Simulation summary

Formula & Symmetry & Theory & Near-Fermi-level density of states (DOS, window half-width ≈ 0.2 eV) [states/eV per atom] \\
\hline
Al$_3$As$_2$InN$_2$ & P3m1, no. 156 & HSE06 & 0.037 \\
NbMoAl & Imma & LDA (VWN) & 0.725 \\